Within PBEsol, the strontium gallium tantalum oxide SrGaTaO5 (C2/c, #15) (remark: without LO-TO splitting) is found to have a top zone-centre optical mode of 897 1/cm.